DFT results

low-cristobalite SiO2 (101) facet terminated by single silanols at 4.9/nm², Zn atom (bonded to 2 O of the surface) of the adsorbed product of the step O-ZnCl* + H → O-Zn* + HCl (earlier: ZnCl2 binds at O-H and loses Cl as HCl), coverage 0.61 × 10¹⁴ cm⁻²
functional: r2SCAN+rVV10
remark: the product may have lower forms
shortest bond length Zn-O (to the surface): 1.85 Å
longest bond length Zn-O (to the surface): 2.24 Å
height above the adsorbate-free surface's top heavy atom: 0.5 Å

hydroxylated wurtzite ZnO(0001), with 5.6 bridging OH per nm², surface Zn atom (bonded to 3 O, and to O of the adsorbate; 1.2 Å below the adsorbate-free surface's top heavy atom) beside reacted iPrOH (split into C3H7O (on Zn) and H (on O)), coverage 0.92 per nm²
functional: r2SCAN+rVV10
remark: the slab has an unscreened polarization field; other products may be lower
shortest bond length Zn-O: 1.99 Å
longest bond length Zn-O: 2.02 Å
bond length Zn-O (to the adsorbate): 1.96 Å